At the transition-state theory on PBE0-D3(BJ) level, the gas-phase reaction AlMe2(OEt) → AlMe2(OH) + C2H4 (remark: not checked against measurements) shows a log10 of the high-pressure rate constant in s⁻¹ (200 °C) of -16.1, a log10 of the high-pressure rate constant in s⁻¹ (300 °C) of -10.9 and a log10 of the high-pressure rate constant in s⁻¹ (400 °C) of -7.2. At the rev-vdW-DF2//r²SCAN+rVV10 level, the etch step (*Si)3SiH + HF(g) + NH3(g) → (*Si)3SiF + H2(g) + NH3(g) (HF replacing H, with NH3 as the proton's relay) on Si(111) with one H on each top Si atom (surface unit cell of 1.15 nm²) (remark: not checked against measurements) shows a co-adsorption energy of both molecules before reaction (negative if bound) of -0.82 eV, a reaction energy (from the separated reactants to the separated products) of -0.98 eV, a reaction energy (from the separated reactants to the adsorbed products, before desorption) of -1.20 eV and a desorption energy of both gaseous products of 0.21 eV. According to HSE06 + transition-state theory with a kT/h prefactor, a threefold-coordinated Si atom (Si_3≡Si•) near the interface of HfO<sub>2</sub>/SiO<sub>2</sub> on Si(001) (0.4 Å into the Si from interface 1, the upper (001) face of Si against SiO2, total charge +1, reaction: Si-H + H on an anion → bare Si + H2) (remark: one path at one site in one model; the products have a lower arrangement; this method missed its lab check) has a log10 of the zero-point-corrected reverse rate per second (at 125 °C) of 2.9 and a log10 of the zero-point-corrected reverse rate per second (at 400 °C) of 7.2. At the RPBE on r²SCAN+rVV10 geometries level, one V atom on free-standing graphene with a divacancy whose 4 rim atoms are replaced by O (remark: the same calculation in r2SCAN+rVV10 missed its lab check) shows a binding energy (at its deepest site, against the free atom, positive if bound) of 2.57 eV, an energy relative to the free atom (at the transition state for passing through) of -0.72 eV, an energy relative to an adatom on the pristine sheet (at its deepest site) of -1.92 eV and an energy relative to an adatom on the pristine sheet (at the transition state for passing through) of -0.06 eV. At the rev-vdW-DF2//PBE0-D3(BJ) level, the gas-phase reaction CHCOH → CHCO + H shows a reaction enthalpy at 298 K of 275.8 kJ/mol. At the HSE06 on r²SCAN geometries level, an O atom (bonded to 1 In and 2 Ga; 3.82 Å from the defect) at an O vacancy holding one H (charge -1; as H on metal; the missing O was bonded to 2 In and 1 Zn; nearest metals Zn at 1.8 Å, In at 2.3 Å, In at 2.3 Å, Ga at 3.2 Å and Ga at 3.7 Å) in InGaZnO<sub>4</sub> (amorphous, low density, 4.75 g/cm³) (remark: such values missed their lab check; a learned potential made the glass; metals trap two of the electrons, and in HSE06 such forms are almost never as stable as charge +1) shows a quadrupole coupling C_Q of ¹⁷O of 5.71 MHz. According to HISS, an O dangling bond (backed by one Al) near the interface of amorphous Al<sub>2</sub>O<sub>3</sub> on monolayer MoS<sub>2</sub> (0.3 Å into the a-Al<sub>2</sub>O<sub>3</sub> from interface 2) (remark: one site in one model; a nearby site is lower; a lower state of another sort isn't counted; includes a wider rearrangement of the stack; the carrier is trapped on other atoms nearby; not converged with the cell's size; the same calculation in HSE06 missed its lab check) has an effective correlation energy U (charge 0) of -0.31 eV. According to PBE0-D3(BJ) on r²SCAN+rVV10 geometries, one Kr atom in a-SiO<sub>2</sub> after densification (energetically preferred site in one glass model, centered 2.95 Å from the nearest atom of the unperturbed network, closest approach Kr–O at 3.03 Å) (remark: not checked against measurements; the glass is a bond-switching model) has a solution energy (from the free gas, negative if bound) of -0.01 eV. At the HSE06 on r²SCAN geometries level, a Ga atom (bonded to 4 O; 2.46 Å from the defect) at an O vacancy (charge 0; the missing O was bonded to 3 Ga; nearest metals Ga at 1.2 Å, Ga at 1.9 Å, Ga at 2.5 Å, Ga at 3.3 Å and Ga at 3.4 Å) in non-crystalline Ga<sub>2</sub>O<sub>3</sub> (remark: such values missed their lab check; a learned potential made the glass; includes a lasting rearrangement of the glass) shows a quadrupole coupling C_Q of ⁷¹Ga of -16.2 MHz. At the LAK ΔSCF on r²SCAN geometries level, an In atom (neighbours O at 2.06, 2.08, 2.15, 2.20, 2.25 and 2.57 Å; nearest metal In at 3.13 Å) in amorphous In-Ga-O with In:Ga = 2:1 (no defects, quench #1) (remark: not checked against measurements; a learned potential made the glass) shows a core-level In 3d binding-energy shift (relative to its element's mean in the defect-free film) of -0.07 eV. At the HSE06 (partly with r²SCAN force constants) + T-matrix and Boltzmann transport level, In on C's site in 4H-SiC (P63mc) (4H polytype, hexagonal (h) C site, charge +2, 3 unpaired electrons, no free-carrier scattering, 1e20 defects/cm³, averaged over directions) (remark: the same calculation in r2SCAN missed its lab check on dopants that give free carriers; the defect's scattering is probably a little low; leaves out scattering by the defect's spin or reorientation; from a small supercell, whose images affect the defect strongly) shows a lattice thermal conductivity at 200 K of 201 W/(m K), a lattice thermal conductivity at 400 K of 120 W/(m K) and a lattice thermal conductivity at 600 K of 89.6 W/(m K). At the rev-vdW-DF2 level, solid Ti(C4H12AsClN2)(NMe2)Cl3 (C4H12AsClN2 has SMILES CN(C)[As](Cl)N(C)C) (P21/c molecular crystal with 4 formula units in the primitive unit cell) shows a mean Ti-Cl bond length of 2.337 Å, a mean Ti-N bond length of 2.216 Å, a mean Ti-As bond length of 3.149 Å, a shortest intermolecular Cl-H contact of 2.70 Å, a shortest intermolecular As-Cl contact of 3.49 Å and a shortest intermolecular C-H contact of 2.79 Å. At the ωB97M-V//ωB97X-D3(BJ) level, the gas-phase dissociative ionization e⁻ + GeCl2(OH) → GeCl2 + OH⁺ + 2 e⁻ (remark: not checked against measurements) shows a thermochemical threshold energy at 0 K of 15.11 eV. At the RPBE//rev-vdW-DF2 level, the surface reaction CH<sub>2</sub>C(N)CH<sub>2</sub>O_ads → CH<sub>2</sub>C(N)CHO_ads + H_ads on single-crystal Cu(111) shows an activation barrier from the adsorbed reactant of 0.98 eV. According to transition-state theory on rev-vdW-DF2//r²SCAN+rVV10, the reaction [C4H12NSi]* + Mo(NMe2)4 → NMe2* + [C4H12NSi]Mo(NMe2)3* (Mo(NMe2)4 = tetrakis(dimethylamido)molybdenum) at a full inhibitor layer of bis(dimethylamino)dimethylsilane (bound by SiMe2(NMe2)2 → SiC4H12N* + C2H6N*; 1.3 per nm²) on bare (110) face of tungsten (in-plane cell area 1.48 nm², pressure of the gas 10 Pa) (remark: not checked against measurements; from a constrained structure, not a true saddle; with estimated vibrations) has a log10 of the rate constant of the reaction from the adsorbed state in s⁻¹ (250 °C) of -28.1. At the transition-state theory on r²SCAN+rVV10 (no better than guessing on published processes) level, the initial uptake of HfCl4 after the inhibitor butyl(dimethylamino)dimethylsilane (100 Pa; a full layer wherever it stays) on bare W(110) versus amorphous Si<sub>3</sub>N<sub>4</sub> with 4.3 NH<sub>2</sub> and 4.3 NH per nm² (p<sub>precursor</sub> = 10 Pa) (remark: this method missed its lab check on sticking probabilities; first steps on ideal surfaces, not a film's selectivity; one patch of a glass that a learned potential made; the limits are for a further step that takes 1 s or no time; the slab has a lower form; this approach missed its lab check on selectivity; uptake on Si3N4 may be too high; uptake on W(110) is rough) shows a lower limit of log10 of the uptake rate on W(110) over that on Si3N4 (250 °C) of -1.8, a lower limit of log10 of the uptake rate on W(110) over that on Si3N4 (350 °C) of -4.3, a upper limit of log10 of the uptake rate on W(110) over that on Si3N4 (250 °C) of 0.0 and a upper limit of log10 of the uptake rate on W(110) over that on Si3N4 (350 °C) of -0.2. At the r²SCAN+rVV10 level, a C atom (in CH3; bonded to 3 H, and to 2 Rh of the surface; one of 2 alike) of reacted SiMe3(NHSiMe3) (split into C4H13NSi2 (on Rh) and 2 × CH3 (on Rh)) on adsorbate-free Rh (111) facet (surface coverage 1.01 nm⁻²) (remark: other products may be lower) shows a shortest bond length C-H of 1.09 Å, a longest bond length C-H of 1.17 Å, a shortest bond length C-Rh (to the surface) of 2.14 Å, a longest bond length C-Rh (to the surface) of 2.26 Å and a height above the adsorbate-free surface's top heavy atom of 1.9 Å. According to CCSD(T)//ωB97X-D3(BJ), the reaction HfF<sub>2</sub>(NH<sub>2</sub>)(g) + e⁻ → HfF<sub>2</sub>⁺(g) + NH<sub>2</sub>⁻(g) + e⁻ (remark: not checked against measurements) has a thermochemical threshold energy at 0 K of 11.38 eV. At the r²SCAN+rVV10 level, the band of the O-H stretch of hydrogen-bonded OH bonded to two Hf (the higher in wavenumber of 2 such; one mode per cell) at the reacting site after the step O-H* + HfCl4 → O-HfCl3* + HCl on (001) facet of monoclinic HfO<sub>2</sub> hydroxylated to 7.6 bridging OH sites per nm² (1.1 nm² supercell) (remark: not checked against measurements; the product may have lower forms) shows an infrared intensity (per cell, field normal to the surface) of 4.5 km/mol. According to r²SCAN-D4//ωB97X-D3(BJ), Cl atom elimination from PbCl<sub>4</sub> upon gas-phase electron capture to leave the PbCl<sub>3</sub>⁻ anion (remark: not checked against measurements) has a thermochemical threshold energy at 0 K of -2.21 eV. According to optB88-vdW//rev-vdW-DF2, the CHCHCCH* + O* → CHCCHC* + OH* step on the (10-15) surface of Ru (remark: not checked against measurements) has a reaction energy (each species adsorbed separately) of 0.20 eV. At the ωB97X-D3(BJ) level, gaseous COBr2 (name: carbonyl bromide) shows a harmonic wavenumber (mode 1 of 6 in ascending order) of 186 cm-1, a harmonic wavenumber (mode 2 of 6 in ascending order) of 367 cm-1, a harmonic wavenumber (mode 3 of 6 in ascending order) of 455 cm-1, a harmonic wavenumber (mode 4 of 6 in ascending order) of 537 cm-1, a harmonic wavenumber (mode 5 of 6 in ascending order) of 798 cm-1 and a harmonic wavenumber (mode 6 of 6 in ascending order) of 1907 cm-1. According to PBE0-D3(BJ)//ωB97X-D3(BJ), the gas-phase ion-pair dissociation e⁻ + GaFI → GaF⁺ + I⁻ + e⁻ (remark: not checked against measurements) has a thermochemical threshold energy at 0 K of 8.41 eV. At the HSE06 ΔSCF level, a Si atom (bonded to 2 O at 1.65 to 1.66 Å and 2 Si at 2.32 to 2.35 Å; 0.7 Å from the defect's centre; 0.9 Å into the Si from the interface) at a regular Si-Si bond with added H (charge -1; 0.5 Å into the Si from the interface) in a stack of Si(001) with an overlayer of SiO<sub>2</sub> (model 3) (remark: atoms' shifts narrowly missed their lab check; one small model of the interface; the passivant doesn't stay bonded at the defect; the named bond stays whole, and another breaks; the frozen core made Si's shifts 12% too large in test molecules) shows a core-level Si 2p binding-energy shift (relative to the mean line inside the Si without the defect) of 1.28 eV.